First-principles data

When the gas-phase oxidative addition WCp2 + CH4 → WH(CH3)Cp2 is calculated with r2SCAN-D4//ωB97X-D3(BJ) (remark: the same calculation in ωB97M-V missed its lab check on transition metals' reaction enthalpies; strong spin-orbit coupling is left out), the enthalpy of reaction at 298 K is -74.8 kJ mol⁻¹.

We ran rev-vdW-DF2 on the NH* + O* → OH* + N* step on the Al/Co-terminated (110) facet of CoAl and found that its N-H bond length in the transition state (breaking bond) is 1.47 Å, its forming H-O bond distance at the TS is 1.14 Å, its magnitude of the imaginary frequency at the transition state in the rigid-slab approximation is 1114 cm⁻¹, its net adsorbate charge at the transition state from Bader analysis is -2.30 e and its zero-point vibrational energy correction to the forward reaction barrier is -0.13 eV.